According to GGA-PBE, the (11-20) surface of GaAlP2 (space group P3m1) (5.8 Å film) has an ionization potential of 5.74 eV. According to GGA-PBEsol, SnZrGeSi3N8 (space group R3m) has an average volume per atom of 10.3 Å³ per atom. According to GGA-PBEsol, PdBi (10-10) (space group P6_3/mmc) (7.4 Å film) has a work function Φ of 4.38 eV. According to r²SCAN, B12P6As3BiSb2 (space group Pm) has a directionally averaged hole effective mass (harmonic mean) of 0.257 mₑ and an energy relative to the composition-weighted average of B4P2AsSb and B4P2AsBi in their Pmm2 forms of 0.665 meV atom⁻¹.